[r²SCAN + Boltzmann transport with a constant mean free path] dihafnium silicide (Hf₂Si) (I4/mcm), structure optimized with r2SCAN (remark: this method missed its lab check; so anisotropic that a polycrystal's value can lie far from the mean): Hall carrier density at 295 K from the absolute value of the average Hall coefficient = 1.32 ×10²² cm⁻³, Hall mobility at 295 K normalized to a 1 nm mean free path = 2.32 cm² V⁻¹ s⁻¹
[r²SCAN + Boltzmann transport with a constant mean free path] Pt₂YSi (Pnma), r2SCAN-optimized geometry, lattice parameters a > b > c (remark: this method missed its lab check): Hall carrier density at 295 K from the absolute value of the average Hall coefficient = 1.25 ×10²² cm⁻³, Hall mobility at 295 K normalized to a 1 nm mean free path = 2.08 cm² V⁻¹ s⁻¹
[PBEsol + Boltzmann transport with a constant mean free path] SnPt₅P (P4/mmm), structure optimized with r2SCAN (remark: the same calculation in r2SCAN missed its lab check; the lattice has imaginary phonons at 295 K in one or more functionals): Hall carrier density at 295 K from the absolute value of the average Hall coefficient = 2.33 ×10²² cm⁻³, Hall mobility at 295 K normalized to a 1 nm mean free path = 1.53 cm² V⁻¹ s⁻¹
[LAK + Boltzmann transport with a constant mean free path] Pb₃Li₈ (R3̄m), structure optimized with r2SCAN (remark: the same calculation in r2SCAN missed its lab check; so anisotropic that a polycrystal's value can lie far from the mean): Hall carrier density at 295 K from the absolute value of the average Hall coefficient = 3.19 ×10²² cm⁻³, Hall mobility at 295 K normalized to a 1 nm mean free path = 0.818 cm² V⁻¹ s⁻¹
[r²SCAN with spin–orbit coupling + Boltzmann transport with a constant mean free path] CrB-type NiZr, relaxed using the r2SCAN functional, a the shortest axis and b the longest (remark: the same calculation in r2SCAN missed its lab check; the lattice has imaginary phonons at 295 K in one or more functionals): Hall carrier density at 295 K from the absolute value of the average Hall coefficient = 21.0 ×10²² cm⁻³, Hall mobility at 295 K normalized to a 1 nm mean free path = 0.186 cm² V⁻¹ s⁻¹
[PBEsol + Boltzmann transport with a constant mean free path] CuIrB (Fdd2), r²SCAN meta-GGA geometry, axes labelled b, a, c from longest to shortest (remark: the same calculation in r2SCAN missed its lab check): Hall carrier density at 295 K from the absolute value of the average Hall coefficient = 1.66 ×10²² cm⁻³, Hall mobility at 295 K normalized to a 1 nm mean free path = 1.04 cm² V⁻¹ s⁻¹
[r²SCAN + Boltzmann transport with a constant mean free path] PdHf₂ (I4/mmm), structure optimized with r2SCAN (remark: this method missed its lab check): Hall carrier density at 295 K from the absolute value of the average Hall coefficient = 4.60 ×10²² cm⁻³, Hall mobility at 295 K normalized to a 1 nm mean free path = 1.12 cm² V⁻¹ s⁻¹
[HSE06 + Boltzmann transport with a constant mean free path] Nb5Pd4P4 (I4/m), r2SCAN structure (remark: the same calculation in r2SCAN missed its lab check): Hall carrier density at 295 K from the absolute value of the average Hall coefficient = 1.73 ×10²² cm⁻³, Hall mobility at 295 K normalized to a 1 nm mean free path = 1.48 cm² V⁻¹ s⁻¹
[HSE06 + Boltzmann transport with a constant mean free path] Cu₂KSe₂ (I4/mmm), structure optimized with r2SCAN (remark: the same calculation in r2SCAN missed its lab check; so anisotropic that a polycrystal's value can lie far from the mean): Hall carrier density at 295 K from the absolute value of the average Hall coefficient = 1.86 ×10²² cm⁻³, Hall mobility at 295 K normalized to a 1 nm mean free path = 1.35 cm² V⁻¹ s⁻¹
[LAK + Boltzmann transport with a constant mean free path] ScPd2Ga (Fm-3m), r2SCAN structure (remark: the same calculation in r2SCAN missed its lab check; the lattice has imaginary phonons at 295 K in one or more functionals): Hall carrier density at 295 K from the absolute value of the average Hall coefficient = 6.18 ×10²² cm⁻³, Hall mobility at 295 K normalized to a 1 nm mean free path = 1.06 cm² V⁻¹ s⁻¹
[r²SCAN + Boltzmann transport with a constant mean free path] Bi₂Pd₅ (C2/m), r²SCAN geometry, b < c < a setting (remark: this method missed its lab check; the bands' parts of the mean Hall coefficient nearly cancel, so unequal scattering could change even its sign): Hall carrier density at 295 K from the absolute value of the average Hall coefficient = 21.0 ×10²² cm⁻³, Hall mobility at 295 K normalized to a 1 nm mean free path = 0.159 cm² V⁻¹ s⁻¹
[r²SCAN with spin–orbit coupling + Boltzmann transport with a constant mean free path] HfPtAl (P-62m), r2SCAN structure (remark: the same calculation in r2SCAN missed its lab check; so anisotropic that a polycrystal's value can lie far from the mean): Hall carrier density at 295 K from the absolute value of the average Hall coefficient = 1.26 ×10²² cm⁻³, Hall mobility at 295 K normalized to a 1 nm mean free path = 2.81 cm² V⁻¹ s⁻¹
[LAK + Boltzmann transport with a constant mean free path] Sc3Ni4Ge4 (Immm), r2SCAN structure, axes a < b < c (remark: the same calculation in r2SCAN missed its lab check): Hall carrier density at 295 K from the absolute value of the average Hall coefficient = 4.17 ×10²² cm⁻³, Hall mobility at 295 K normalized to a 1 nm mean free path = 0.610 cm² V⁻¹ s⁻¹
[r²SCAN + Boltzmann transport with a constant mean free path] safflorite (cobalt diarsenide) (Pnnm), r²SCAN meta-GGA geometry, axes labelled b, a, c from longest to shortest (remark: this method missed its lab check; so anisotropic that a polycrystal's value can lie far from the mean): Hall carrier density at 295 K from the absolute value of the average Hall coefficient = 14.9 ×10²² cm⁻³, Hall mobility at 295 K normalized to a 1 nm mean free path = 0.181 cm² V⁻¹ s⁻¹
[r²SCAN + Boltzmann transport with a constant mean free path] orthorhombic NiTiSi, crystal structure from r2SCAN, cell edges b, a, c in order of increasing length (remark: this method missed its lab check; the bands' parts of the mean Hall coefficient nearly cancel, so unequal scattering could change even its sign): Hall carrier density at 295 K from the absolute value of the average Hall coefficient = 0.380 ×10²² cm⁻³, Hall mobility at 295 K normalized to a 1 nm mean free path = 1.49 cm² V⁻¹ s⁻¹
[HSE06 + Boltzmann transport with a constant mean free path] Al₂Li₃ (R3̄m), structure optimized with r2SCAN (remark: the same calculation in r2SCAN missed its lab check): Hall carrier density at 295 K from the absolute value of the average Hall coefficient = 1.60 ×10²² cm⁻³, Hall mobility at 295 K normalized to a 1 nm mean free path = 2.28 cm² V⁻¹ s⁻¹